1. Pb2TiSnO6 in P4/mmm: SevenNet-0 (machine-learned potential) softest optical mode frequency at q = 0 (negative if unstable) -230.1 cm-1
2. BaNbO3 in Pm-3m, at a pressure of 20 GPa: PET-MAD-S 1.6 (machine-learned potential) softest optical mode frequency at q = 0 (negative if unstable) 166.9 cm-1